DFT results

crystal  symmetry  case  theory  remark  result
BPSG with an atomic ratio B:P:Si = 3:2:14 (modeled as Si28B6P4O75)  -  reaction P-O + HCl → P-Cl + H-O of one molecule with one P-O bond, one site chosen for a low-lying TS, bond length 1.57 Å, attacked P neighbors: 4 O, leaving O neighbors: 1 P + 1 Si, P–O–Si angle: 151°  PBE0-D3(BJ) on r²SCAN+rVV10 geometries  not checked against measurements; the glass is a bond-switching model  energy of the unreacted molecule adjacent to the bond vs. the isolated molecule and guest-free glass -0.48 eV
monoclinic HfO2  P21/c  interstitial W, net spin 0 μB at charge 0 and 1 μB at charge -1  HSE06 + one-dimensional multiphonon theory  the spin is unsure; a lower electronic state was found; the carrier changes its orbital on the way; from an extrapolated curve; such values missed their lab check badly, and real capture can be far faster  electron capture cross section by direct multiphonon emission at 300 K for the defect in charge state 0 1.3e-17 cm²; electron capture cross section by direct multiphonon emission at 150 K for the defect in charge state 0 1.5e-19 cm²; electron capture cross section by direct multiphonon emission at 450 K for the defect in charge state 0 7e-17 cm²; electron capture coefficient Cn at 300 K by direct multiphonon capture, initial charge state 0 1.2e-10 cm³/s; Eσ for electron capture near 300 K, initial charge state q = 0 0.13 eV